Computed values

PBEsol gives flat-constrained layered hexagonal Al0.67Sc0.33N with 4.17% As substitution on the anion sublattice (stress-free, one quasi-random Al32Sc16N46As2 cell) (remark: not checked against measurements) an a-axis lattice constant of 3.490 Å and a lattice constant c of 4.267 Å.
ωB97X-D3(BJ) gives gaseous NbCl4(OSiMe3)⁻ (doublet, anion of: tetrachloro(trimethylsiloxo)niobium) a distance from the Nb centre to the nearest ligand Cl atom of 2.353 Å, a longest centre–ligand distance r_max(Nb–Cl) of 2.439 Å, a Nb–O interatomic distance of 1.851 Å, a smallest angle subtended at niobium by two bonded chlorine atoms of 88 °, a maximum Cl-Nb-Cl angle of 174 ° and a minimum Cl-Nb-O angle of 92 °.
rev-vdW-DF2 gives the reaction TiI4* + Si* → TiI3* + SiI* on Si/Ti-terminated C54-TiSi2(131) (axes a < b < c) (remark: this method missed its lab check; a lower path, on which other bonds change too, may exist) an activation barrier from reactants adsorbed at infinite separation of 1.49 eV.
r²SCAN predicts that a S-on-O substitution adjacent to a S-on-O substitution in monoclinic Ga2O3 (in its lowest form at each charge) (remark: the pair may not be bound; not checked against measurements) has a defect relaxation volume for q = 0 of 22.5 Å^3, a rate of change of formation energy with (001) in-plane biaxial tensile strain at charge 0 of -221 meV/% and a slope of defect formation energy vs. axial tensile strain, uniaxial stress in the [100] direction, q = 0 of -4 meV/%.
harmonic transition-state theory on RPBE//rev-vdW-DF2 predicts that the reaction Rh(EtCp)(chd)* → Rh(chd)* + (EtCp)* on Rh(100) (chd: 1,3-cyclohexadiene) (remark: the path may rise further; only an estimate, as no saddle converged; the reactant is unbound in this method, so this means little) has a log10 k_fwd (s⁻¹) at 200 °C of 9.8, a log10 k_fwd (s⁻¹) at 300 °C of 10.3 and a log10 k_fwd (s⁻¹) at 400 °C of 10.6.
PBE0-D3(BJ) on r2SCAN+rVV10 geometries gives the reaction Sn-O + H2O → Sn-OH + H-O of one molecule with one Sn-O bond in SnO2 (amorphous) (at one 1.93 Å bond picked for a low transition state, with the attacked Sn bonded to 5 O, and the leaving O to 2 Sn at an angle of 128° to the bond) (remark: a learned potential made the glass) a computed HOMO–LUMO gap at Γ of the initial molecule-free cell of 3.02 eV and a computed Eg (supercell, Γ, pre-reaction complex) of 3.11 eV.
PBEsol gives the band of the Ga-O stretch of OH bonded to Ga and Hf (one mode per cell) at the reacting site after the step O-H* + HfCl4 → O-HfCl3* + HCl on OH-terminated amorphous InGaZnO4 (6.9 OH nm⁻²) (1.2 nm² cell) (remark: such values missed their lab check in r2SCAN+rVV10; one small patch, and a learned potential made the glass; the product may have lower forms) a harmonic vibrational frequency of 487 cm-1.
HSE06 gives a Ga-on-P substitution in InP (charge -1, spin 1/2, about C1 symmetry, nucleus: In with 1 Ga at 2.55 Å and 3 P at 2.57 to 2.62 Å, 2.55 Å from the atom with the most spin) (remark: the isotropic part lacks core polarization) a ¹¹⁵In hyperfine A-tensor eigenvalue with the smallest absolute value of 187 MHz, a ¹¹⁵In A-tensor principal component (middle in magnitude) of 195 MHz and an A(¹¹⁵In) principal value (largest in magnitude) of 263 MHz.
CCSD(T)//ωB97X-D3(BJ) predicts that the gas-phase dissociation AlCl(NMe2)2 → AlCl(NMe2) + NMe2 (remark: not checked against measurements) has a bond dissociation energy at 0 K of 3.96 eV.
r²SCAN predicts that B substituting for Si at the Si-core Lomer edge dislocation in SiC [F-43m, no. 216] (Burgers vector 1/2⟨110⟩, line along ⟨110⟩, glide plane (001), core structure: 5/7 ring, one defect per 12.3 Å of line) (remark: the crystal between the cell's cores is strongly sheared) has a shortest interatomic distance to B at the core in charge state +1 of 1.56 Å, a net atomic charge of B at the dislocation core from Löwdin population analysis, charge state +1 of 0.12 e, a separation between the most favourable binding site and the centre of the dislocation core in charge state +1 of 2.8 Å and an excess Voronoi cell volume in the defect-free core at its preferred segregation site (charge state +1) of 13.5 %.
HISS + one-dimensional multiphonon theory with HSE06 coupling predicts that a N-on-O substitution adjacent to a Zn vacancy in ZnO (net spin 2 μB at charge +1 and 1 μB at charge 0, in a metastable form at charge +1) (remark: one charge is never the lowest (negative U); from an extrapolated curve; other routes probably dominate; such values missed their lab check badly, and real capture can be far faster) has a direct multiphonon-emission cross section for conduction-band electron capture at room temperature, q = +1 of 1.6e-17 cm².
PBEsol on HSE06 geometries gives a Ga vacancy with added 3 H (charge 0; 2.5 Å into the amorphous InGa3Zn2O8 from the interface; nearest its centre are H at 1.0 Å, O at 1.2 Å and H at 1.4 Å) in a stack of amorphous HfO2 on amorphous InGa3Zn2O8 (remark: atoms' shifts narrowly missed their lab check; one small model of the interface) an initial-state shift in the 1s binding energy of one oxygen atom caused by the defect centered 1.2 Å away of 0.15 eV, an initial-state O 1s BE shift due to the defect for the atom with the lower of 2 distinct values 1.9 Å from its center of 0.11 eV, a defect-induced initial-state O 1s binding-energy shift for one atom 1.9 Å from the defect center (higher-valued of 2 site types at that distance) of 0.39 eV, an initial-state shift in the 1s binding energy of one oxygen atom caused by the defect centered 2.5 Å away of -1.07 eV, an initial-state shift in the 3d binding energy of one indium atom caused by the defect centered 3.0 Å away of 0.05 eV and an initial-state shift in the 1s binding energy of one oxygen atom caused by the defect centered 3.1 Å away of 0.02 eV.
r2SCAN+rVV10 gives the etch step (*O)SiF3 + ClF3(g) → *OClF2 + SiF4(g) (ClF3 breaking the last Si-O back bond; once the site has reacted with 2 HF) on (101) surface of α-cristobalite SiO2 with a single-silanol density of 4.9 nm⁻² (1.63 nm² cell) a slab valence band maximum (VBM) including surface states, relative to vacuum, before reaction of -8.26 eV, a vacuum-referenced lowest unoccupied eigenvalue of the slab prior to the step of -1.62 eV, a vacuum-referenced energy of the slab's highest occupied state after reaction and desorption of any volatile product of -8.41 eV and a vacuum-aligned lowest unoccupied level of the product slab, free of gaseous products of -4.93 eV.
r2SCAN+rVV10 gives P42/nmc tetragonal HfO2, Y on 12.5% of cation sites, compensating O vacancies on 3.12% of O sites (clamped to the polar phase's (111) plane at -2% biaxial strain, in its own lowest orientation, one quasi-random Hf28Y4O62 cell) (remark: not checked against measurements; the tetragonal cell is distorted, and is tetragonal only on average) a pseudocubic short-axis length of 5.086 Å, an intermediate edge length of the pseudocubic cell of 5.095 Å and a maximum pseudocubic lattice parameter of 5.104 Å.
r2SCAN+rVV10 gives 2D GeTe (monolayer, SnS prototype) (in a form with the polar displacement along the diagonal, on its own relaxed lattice) (remark: not checked against measurements; the gap closes, so it's sensitive to the k-mesh) a relative energy E_rel with the polar configuration as reference of 23.53 meV per 4-atom cell.
PBEsol gives the 8-formula-unit CaTiO3 perovskite supercell with 2 Nd substituted for Ca and 2 Al for Ti (one quasi-random cell, stress-free, space group Pm, pseudocubic axes a ≤ b ≤ c) (remark: not checked against measurements; the perovskite cell's tilts and polarity may come from its cation order) an average inter-octahedral bond angle at the shared anions of 155.9 ° and a max. cell-angle deviation from 90° of 0.7 °.
r2SCAN on r2SCAN+rVV10 geometries gives a C atom (in C12H10Co2O6; bonded to H, C and 2 Co) of reacted dicobalt hexacarbonyl tert-butylacetylene (rearranged) on hydroxylated m-ZrO2(-111) slab with 4.5 bridge-bonded OH per nm² of surface (coverage 0.75 per nm²) (remark: other products may be lower) a Bader charge on C in the ground state of -0.30 e, a Bader charge of C with the core hole (hole charge included) of -1.11 e and an adsorbate Bader electron gain in the core-hole state (overstates charge transfer) of 0.19.
PBEsol on r2SCAN geometries predicts that an O vacancy (3.9 Å into the amorphous SiO2 from the electrode's outer plane; nearest its centre are Si at 1.4 Å, Si at 1.5 Å and O at 2.2 Å) in a stack of amorphous SiO2 between TiN(001) electrodes with 1.7 more O per nm² (remark: atoms' shifts narrowly missed their lab check; one small model of the interface) has an initial-state shift in the 2p binding energy of one silicon atom caused by the defect centered 3.5 Å away of -0.05 eV, an initial-state shift in the 2p binding energy of one silicon atom caused by the defect centered 3.8 Å away of 0.04 eV, an initial-state shift in the 1s binding energy of one oxygen atom caused by the defect centered 3.9 Å away of 0.06 eV and an initial-state shift in the 1s binding energy of one nitrogen atom caused by the defect centered 4.0 Å away of 0.01 eV.
r2SCAN+rVV10 predicts that flat-constrained layered hexagonal Al0.75Sc0.25N with 2.08% P substitution on the anion sublattice (stress-free, one quasi-random Al36Sc12PN47 cell) (remark: not checked against measurements) has an a-axis lattice constant of 3.402 Å and a lattice constant c of 4.303 Å.
r2SCAN ΔSCF gives an added Al atom (bonded to 5 O at 1.78 to 1.97 Å; 2.4 Å into the monoclinic ZrO2(010) from the electrode's outer plane) at Al on N's site (2.4 Å into the monoclinic ZrO2(010) from the electrode's outer plane) in a stack of monoclinic ZrO2(010) between TiN(001) electrodes (remark: atoms' shifts narrowly missed their lab check; one small model of the interface; the stack has a lower, rebuilt form; includes a wider rearrangement of the stack; atoms move off their sites; the stack's own moments are left out; the oxide's binding energies are probably too high) a Fermi-level-referenced Al 2p binding energy (calibrated with one measured line) of 75.28 eV.
HSE06 on r2SCAN+rVV10 geometries gives Be-substituted polar orthorhombic HfO2 with Be on 3.12% of cation sites and 1.56% of the O sites vacant to compensate it (clamped to the polar phase's (001) plane at -2% biaxial strain, in its own lowest orientation, one quasi-random Hf31BeO63 cell) (remark: not checked against measurements) a highest occupied energy level vs. that of the ferroelectric Pca2_1 film, aligned on the anions of -0.04 eV and an E_CBM − E_CBM(polar Pca21 film), aligned at the anions of -0.04 eV.
PBEsol ΔSCF on r2SCAN+rVV10 geometries gives an N atom (bonded to 3 C and Al) of intact adsorbed AlH3(NMe3) on Ru(0001), with a full layer of H in fcc hollows (coverage 0.99 per nm²) (remark: its lab check passed, but had no case like this; the hole is probably overscreened in this small cell) a N 1s BE (vs. EF, one-point calibration to experiment) of 401.26 eV.
rev-vdW-DF2 gives the reaction Ru(dmbd)(CO)3* → Ru(dmbd)(CO)2* + CO* on Al-terminated RuAl(100) precovered with 1.2 dmbd per nm² (1.61 nm² cell, dmbd: 2,3-dimethylbutadiene) (remark: the barrier may be far too high, as the path may not begin at the reactant's lowest pose; the saddle has no imaginary mode on a rigid slab) a Ru-C bond length in the transition state (breaking bond) of 2.77 Å, a net adsorbate charge at the transition state from Bader analysis of -2.57 e and a ZPE correction to the forward barrier of -0.03 eV.
HSE06 predicts that a single O vacancy in the near-interface region of an amorphous SiO2/(-201)-oriented β-Ga2O3 structure (6.1 Å into the β-Ga2O3 from interface 1, total charge +1, reaction: H in the O vacancy → the vacancy + H on a nearby anion) (remark: one path at one site in one model; not checked against measurements) has an energy barrier from the initial state to the transition state of 1.76 eV, an activation energy of the reverse reaction of 1.03 eV and an energy difference between final and initial states, E_f − Ei of 0.73 eV.
PBE0-D3(BJ)/SMD//B3LYP-D4 gives F⁻-assisted Si–Ge bond oxidation by H2O2 in water for the SiH2(OH)-GeH3 cluster model of SiGe (3 further explicit waters, etchant at 1 mol/L, its parts already together, multistep oxidation) (remark: this method missed its lab check) a ΔGRC relative to isolated reactants (T = 25 °C) of 6.4 kJ/mol, a Gibbs energy of activation for TS1 measured from the separated reactants (Si-O formation and H transfer, 25 °C) of 49.2 kJ/mol, a free energy of intermediate 1 (adduct) at 25 °C with respect to the separated reactants of 39.5 kJ/mol, a ΔG‡ of TS2 (2 H transfers) measured from the separated reactants at 25 °C of 46.5 kJ/mol, a second-intermediate free energy referenced to the free reactants (adduct, 25 °C) of 41.4 kJ/mol and a relative Gibbs free energy G_rel of TS3 versus separated reactants, Ge-O formation, Si-Ge and O-O bond breaking and H transfer, 25 °C of 52.1 kJ/mol.
RPBE gives a single Cr adatom on the Fe(100) surface (remark: functionals disagree on its spin) a shortest adatom–Fe bond length at the global-minimum site of 2.52 Å, a vertical distance above the outermost atom of the clean surface, at the minimum-energy site of 1.56 Å, a Bader charge in the ground-state adsorption site of 0.22 e and an unsigned Hirshfeld spin moment of the adatom in its ground-state adsorption site of 3.85 Bohr magnetons.
RPBE//rev-vdW-DF2 predicts that the reaction Zr(cyclo[CCHCHCHCH])CpCl2* → ZrCpCl2* + cyclo[CCHCHCHCH]* on Al-terminated D023-ZrAl3(110) has an Ea from the adsorbed reactant of 0.28 eV.
PBEsol on HSE06 geometries predicts that Mn on Mg's site in MgO [Fm-3m] (charge 0, spin 5/2, about Oh symmetry) has an integrated spin density summed over all Mg sites of 0.05 electrons, an integrated spin density summed over all Mn sites of 4.45 electrons and an integrated spin density summed over all O sites of 0.50 electrons.
r²SCAN predicts that an Au-on-Si substitution in Ti3SiC2 [P6_3/mmc, no. 194] (remark: not checked against measurements) has a dissolution energy of Au with elemental bulk Au and Si as reference states of 0.76 eV.
B3LYP-D4/C-PCM predicts that the third transition state in the aqueous cleavage of the Si-Sb bond of Si(OH)3-SbH2 (a cluster model of antimony-doped silicon) by OH⁻ (3 further explicit waters, etchant at 1 mol/L, associative path; at this point: H transfer) has a Si–Sb_LG distance (LG: leaving group) of 4.197 Å and an absolute value of the imaginary frequency of 1185 cm-1.
r2SCAN+rVV10 with PBEsol's Born charges and ε∞ predicts that Sn-substituted perovskite SrHfO3 (6 Sn on Hf sites per 8 formula units) (one quasi-random cell, stress-free, space group P-1, pseudocubic axes a ≤ b ≤ c, single domain at 0 K and fixed strain) (remark: not checked against measurements) has a large-signal εr (E ∥ a, ±1 MV/cm) of 17.9, a P_ind along a at 1 MV/cm of 1.50 μC/cm² and an energy storage density at 1 MV/cm along the a axis of 0.74 J/cm³.
PBE0-D3(BJ)/SMD//B3LYP-D4 predicts that the aqueous cleavage of the Si-O bond of Si(CH2CH2CF3)(CH3)2-OSiH3 (a cluster model of a silylated oxide or low-k film) by HF (3 further explicit waters, etchant at 1 mol/L, associative path) (remark: this method missed its lab check; in ωB97M-V/SMD it lies below a neighboring minimum, so is no barrier from that side) has a relative Gibbs free energy of TS1 (Si-F bond forming and 2 H transfers, 25 °C, separated reactants set to zero) of 109.5 kJ/mol and a G(TS2) − ΣG(isolated reactants) for Si–O bond breaking with 2 H transfers at 25 °C of 107.6 kJ/mol.